Calculated properties

α-cristobalite SiO2(101) with 4.9 single silanols per nm², reaction Zn-O-H* + Zr(NMe2)4 → Zn-O-Zr(NMe2)3* + HNMe2 (next cycle's ligand exchange; following O-H* + ZnMe2 → O-ZnMe* + CH4 and then O-ZnMe* + H2O → O-Zn(OH)* + CH4; the grafted Zn is bonded to one O and one OH of the surface), 1.63 nm² cell
functional: r2SCAN+rVV10
remark: charges from the smooth valence density
Bader atomic charge on the reacting O centre at the saddle point: -1.32 e
Bader atomic charge on the reacting H centre at the saddle point: 0.58 e
Bader atomic charge on the reacting Zr centre at the saddle point: 2.40 e
Bader atomic charge on the reacting N centre at the saddle point: -1.29 e